| formula | space group | system | method | remark | formation enthalpy [eV atom⁻¹] | expt. |
|---|---|---|---|---|---|---|
| Nb₅N₆ | P6₃/mcm, No. 193 | - | rSCAN | doubtful: it includes the strain energy of another functional's geometry | -1.4 | - |
| TaP | P6₃/mmc, No. 194 | - | PBE | - | -0.9 | - |
| beta-InSe | - | - | PBEsol+D3(BJ) | doubtful: it includes the strain energy of another functional's geometry | -0.4 | InSe (rhombohedral, R3m): formation enthalpy -118 kJ/mol (298 K) |
| CdZn₂Mg₃S₃Se₃ | P31m, No. 157 | - | PBEsol | - | -1.0 | - |
| ordered AlP₀.₅As₀.₅ | R3m, No. 160 | - | r2SCAN | doubtful: it includes the strain energy of another functional's geometry | -0.7 | - |
| Sc2Ge2Se5 | P-3m1 | - | PET-MAD-S 1.6 (machine-learned potential) | doubtful: it includes the strain energy of another functional's geometry | -1.1 | - |
| inverse Heusler CoMn₂Si | F-43m, No. 216 | - | RPBE | doubtful | -0.4 | - |
| WMo2Si6 | C222 | - | r2SCAN | - | -0.4 | - |
| HfZrMoN3 | I4mm | - | MACE-MPA-0 (machine-learned potential) | - | -1.3 | - |
| ordered Mg₀.₇₅Zn₀.₂₅O | P-3m1, No. 164 | P-3m1 ordered phase, 50% dissimilar pairs | PBE | - | -2.4 | - |
| GaSc₅N₆ | C2/m, No. 12 | - | PBEsol | doubtful: it includes the strain energy of another functional's geometry | -1.7 | - |
| 3C-SiC | - | - | LDA | - | -0.3 | formation enthalpy -65.3 kJ/mol (cubic, beta, 298.15 K) |
| AgZrGe | I4/mmm, No. 139 | - | rSCAN | doubtful: it includes the strain energy of another functional's geometry | -0.5 | - |
| SnGeSi₂O₈ | Pmmm, No. 47 | - | r2SCAN | doubtful: it includes the strain energy of another functional's geometry | -2.3 | - |
| Pt₃Se₂Te₄ | C2/m, No. 12 | C2/m ordered phase, 44% dissimilar pairs | PBE+D3(BJ) | - | -0.4 | - |
| TaV₄C₅ | I4/mmm, No. 139 | - | MS2 | doubtful: it includes the strain energy of another functional's geometry | -0.4 | - |